* polar orthorhombic (Pca21) ZrO₂ with B on 12.5% of the cation sites and compensating vacancies on 3.12% of the O sites, stress-free, one quasi-random Zr28B4O62 cell: r2SCAN+rVV10 (remark: the polar phase is strongly distorted) average low-frequency dielectric constant at constant strain 23.6, ε11^S (static, a = long axis) 19.5, low-frequency dielectric constant along [010], clamped cell 23.3, ε33^S (static, polar axis c) 27.9
* HfO₂ + 3.12 at.% Ba (cation basis), orthorhombic Pbca, antipolar, with 1.56% of O sites empty to balance the dopant charge, clamped to the polar phase's (111) plane at -2% biaxial strain, in its own lowest orientation, one quasi-random Hf31BaO63 cell: r2SCAN+rVV10 (remark: not checked against measurements) pseudocubic lattice parameter, shortest axis 4.967 Å, bpc (apc ≤ bpc ≤ cpc) 5.047 Å, largest of the three pseudocubic cell lengths 5.205 Å
* gaseous Fe(OH)⁺, quintet, cation of: hydroxoiron: ωB97X-D3(BJ) harmonic vibrational frequency of mode 1 of 3 (ascending order) 307 cm^-1, harmonic vibrational frequency of mode 2 of 3 (ascending order) 841 cm^-1, harmonic vibrational frequency of mode 3 of 3 (ascending order) 3891 cm^-1
* a-InGaZnO₄ (cooling rate 3 K/ps), In atom (bonded to 6 O at 2.09 to 2.63 Å), defect-free, quenched sample 8: r²SCAN (remark: such values missed their lab check, which had only other elements; a learned potential made the glass) C_Q(¹¹⁵In) -244 MHz, EFG tensor asymmetry 0.76
* La₂Te₅ (space group Cmcm), r2SCAN structure, axes a < c < b: r2SCAN with spin–orbit coupling (remark: without dispersion, so weakly bound layers or chains may lie too far apart) ⟨vF⟩ 13.8 ×10⁵ m/s
* additional F atom in a-TiN, mean over cells, most stable site half filled in equilibrium with ideal F2 gas: RPBE on rescaled r2SCAN geometries (remark: not checked against measurements; a cell of the glass isn't fully settled; a most stable site has a host atom moved to another place, and a lower one may have been missed; a learned potential made the glass) decadic logarithm of the 25 °C gas pressure in bars -119.9, decadic logarithm of the 100 °C gas pressure in bars -94.1, decadic logarithm of the 400 °C gas pressure in bars -48.6
* Ce-doped m-HfO₂ (P21/c), 9.38 cat% Ce, stress-free, one quasi-random Hf29Ce3O64 cell: r2SCAN+rVV10 average low-frequency dielectric constant at constant strain 18.7, lowest principal low-frequency permittivity at constant strain, electronic plus ionic 15.7, intermediate principal static dielectric constant at constant strain 19.3, highest principal static relative permittivity at constant strain 21.1
* gas-phase reaction Al(CH2CHCH2)I2 → AlI2 + CH2CHCH2: PBE0-D3(BJ) (remark: not checked against measurements) ΔrH(298 K) 249.9 kJ mol⁻¹, reaction entropy ΔS at T = 298 K and p = 1 bar 168 J/(mol K)
* gas-phase fragmentation of the rearranged Zr(O)H₂⁺ cation to H⁺ and neutral Zr(O)H: ωB97M-V//ωB97X-D3(BJ) (remark: not checked against measurements) dissociation energy at 0 K 9.14 eV
* gas-phase reaction Si(NMe2)3(NEtMe) → Si(NHMe)(NMe2)3 + C2H4: r2SCAN-D4//PBE0-D3(BJ) (remark: not checked against measurements) ΔH_rxn at 298 K 85.1 kJ mol⁻¹
* amorphous In-Ga-Zn oxide (In:Ga:Zn = 1:2:1), Ga atom (bonded to 5 O; 2.62 Å from the defect) at interstitial H (charge -1; as a hydroxyl; nearest metals Ga at 2.5 Å, Ga at 2.6 Å, Ga at 2.6 Å, Ga at 2.6 Å and In at 2.6 Å): r²SCAN (remark: such values missed their lab check; a learned potential made the glass; metals trap two of the electrons, and in HSE06 such forms are almost never as stable as charge +1) quadrupole interaction constant C_Q of the ⁷¹Ga nucleus 19.3 MHz, EFG tensor asymmetry 0.12
* bixbyite In₂O₃ (space group Ia3̄), N-for-O substitution paired with the H interstitial, charge 0, C1 symmetry, local vibrational mode: the 2nd highest of 4, a bend or wag of H across its bond to N: r²SCAN ω_harm 1012 cm^-1, harmonic LVM frequency ω after D-for-H substitution at the defect 724 cm^-1
* gas-phase ion-pair formation e⁻ + ScCl2(SMe) → ScCl(SMe)⁺ + Cl⁻ + e⁻: r2SCAN-D4//ωB97X-D3(BJ) (remark: not checked against measurements) thermodynamic energy threshold E_thr at 0 K 8.12 eV
* alpha-Al2O3 (space group R-3c), As on O's site, charge 0, spin 1/2, about C2 symmetry: PBEsol on HSE06 geometries spin population summed over all Al atoms 0.12 electrons, spin population summed over all As atoms 0.55 electrons, spin population summed over all O atoms 0.32 electrons
* ordered Ga₀.₁₂₅Al₀.₈₇₅N (space group Cm), Fe-for-Ga substitution, an ordered alloy: DD-RSH-CAM (remark: less sure for a partly filled d or f shell; this method missed its lab check) (1+/0) thermodynamic transition level above the valence band edge 0.51 eV, (1+/0) thermodynamic transition level below the conduction band edge 5.48 eV, (0/1−) thermodynamic transition level above the valence band edge 4.14 eV, (0/1−) thermodynamic transition level below the conduction band edge 1.85 eV
* dissociation of adsorbed NH₃ into adsorbed NH₂ and H on C₆H₆-precovered Mo(110) (1.1 C₆H₆ per nm²), 1.75 nm² cell: optB88-vdW//rev-vdW-DF2 (remark: not checked against measurements) energy of reaction with all species adsorbed separately -0.87 eV